DFT results

[GGA-PBE] Ta2WMo3C6 in Cm, +4.5% uniaxial strain along [001], other dimensions held: average distance from each atom to its closest neighbor = 2.142 Å, smallest first-neighbour distance of molybdenum = 2.026 Å, longest Mo bond length in the first coordination shell = 2.554 Å
[GGA-PBE] orthorhombic Ta2O5 in Pmmn, -1.5% biaxial strain in (100), no Poisson relaxation: average distance from each atom to its closest neighbor = 1.930 Å, smallest first-neighbour distance of tantalum = 1.893 Å, longest Ta bond length in the first coordination shell = 2.191 Å
[GGA-PBE] tetragonal Cu2ZnO4 in I4_1/amd, +2% biaxial strain in (110), no Poisson relaxation: average distance from each atom to its closest neighbor = 1.888 Å, smallest first-neighbour distance of copper = 1.869 Å, longest Cu bond length in the first coordination shell = 1.873 Å
[GGA-PBE] rhombohedral CdMn2ZnTe4 in R3m, +1.6% strain along the [11-20] axis, no transverse cell relaxation: average distance from each atom to its closest neighbor = 2.744 Å, smallest first-neighbour distance of zinc = 2.694 Å, longest Zn bond length in the first coordination shell = 2.765 Å
[GGA-PBE] orthorhombic Nb2CSi in Pmmn, lattice fixed to that of Hf2CSi: average distance from each atom to its closest neighbor = 2.307 Å, average of the 2 shortest interatomic distances from the Nb site = 2.180 Å
[GGA-PBEsol] monoclinic ordered In0.8Al0.2N in C2/m, +2% biaxial strain in (001), no Poisson relaxation: average distance from each atom to its closest neighbor = 2.220 Å, smallest first-neighbour distance of aluminum = 2.147 Å, longest Al bond length in the first coordination shell = 2.199 Å
[GGA-PBEsol] monoclinic Li6S2HCl in C2 (remark: doubtful): average distance from each atom to its closest neighbor = 2.127 Å
[GGA-PBE] monoclinic Ni3Al2Sb2 in Cm, +3.6% shear deformation between [001] and [010]: average distance from each atom to its closest neighbor = 2.494 Å, smallest first-neighbour distance of aluminum = 2.458 Å, longest Al bond length in the first coordination shell = 3.185 Å
[GGA-PBEsol] tetragonal YSc2InN4 in I-4m2, lattice fixed to that of YSc2GaN4: average distance from each atom to its closest neighbor = 2.191 Å, average of the 6 shortest interatomic distances from the In site = 2.306 Å
[r²SCAN] trigonal W2MoO9 in P-3m1, +3% strain along the [0001] axis, no transverse cell relaxation: average distance from each atom to its closest neighbor = 1.919 Å, smallest first-neighbour distance of molybdenum = 1.917 Å, longest Mo bond length in the first coordination shell = 1.917 Å
[GGA-PBE] ordered Cd0.5Zn0.5Cl2, 2D slab, biaxially strained in plane by +0.5%: average distance from each atom to its closest neighbor = 2.528 Å, thickness between the outermost atoms = 2.828 Å, smallest first-neighbour distance of chlorine = 2.486 Å, longest Cl bond length in the first coordination shell = 2.658 Å
[rev-vdW-DF2] orthorhombic Ge2SbSe2I3 in Cmcm, lattice fixed to that of Ge2SbS2I3: average distance from each atom to its closest neighbor = 2.817 Å, average of the 4 shortest interatomic distances from the Se site = 2.680 Å
[r2SCAN+rVV10] rhombohedral PbSiCSn in R3m, lattice fixed to that of GeSiCSn: average distance from each atom to its closest neighbor = 2.171 Å, mean first-shell distance at the Pb site = 2.717 Å
[r²SCAN] TiSi3O8 in C2/m, on the lattice of GeSi3O8: average distance from each atom to its closest neighbor = 1.768 Å, average of the 6 shortest interatomic distances from the Ti site = 1.906 Å
[GGA-PBE] orthorhombic MnNi2Zn in Pmmm, +3% shear deformation between [010] and [100]: average distance from each atom to its closest neighbor = 2.493 Å, smallest first-neighbour distance of manganese = 2.490 Å, longest Mn bond length in the first coordination shell = 3.193 Å
[GGA-PBEsol] TiPt3Si3Ge in Pm, +2% uniaxial strain along [010], other dimensions held: average distance from each atom to its closest neighbor = 2.455 Å, smallest first-neighbour distance of titanium = 2.528 Å, longest Ti bond length in the first coordination shell = 2.963 Å